Q: What does rev-vdW-DF2 give for ferromagnetic Ni(111) with subsurface interstitial B (energetically most favourable site 2.15–4.3 Å into the slab, at 2.1 B atoms per square nanometre)?
A: The lowest of the three vibrational frequencies of B (host atoms fixed) is 640 cm⁻¹, the B vibrational frequency (second highest of three modes, frozen lattice) is 642 cm⁻¹ and the B vib. freq. (fixed host, max. of 3 modes) is 676 cm⁻¹.

Q: What does r2SCAN give for an added boron atom in amorphous WSi2 (in one cell, at the most stable site, with nearby atoms Si 1.99, Si 2.03, Si 2.04, Si 2.14, W 2.27, W 2.29 Å away) (remark: a learned potential made the glass)?
A: The lowest of the three B vibrational frequencies with host atoms fixed is 461 cm⁻¹, the second-highest of the three vibrational frequencies of B in the frozen host is 637 cm⁻¹ and the ω_max of the three B vibrational modes in the frozen-host approximation is 698 cm⁻¹.